PBEsol on HSE06 geometries gives a vacancy–lanthanum defect pair (VO–LaAl) in alpha-Al2O3 (space group R-3c, #167) (-1 charge state, S = 1/2, symmetry close to C1) a net spin on all the Al atoms of 0.40 electrons, a net spin on all the La atoms of 0.34 electrons and a net spin on all the O atoms of 0.26 electrons. PBEsol on HSE06 geometries gives a lithium–germanium defect pair (LiAl–GeAl) in wurtzite AlN (space group P63mc, #186) (net charge +1, spin quantum number 1, approx. C1 local symmetry) (remark: the ground state is unsure) a net spin on all the Al atoms of 0.04 electrons, a net spin on all the Ge atoms of 0.00 electrons, a net spin on all the Li atoms of 0.06 electrons and a net spin on all the N atoms of 1.90 electrons.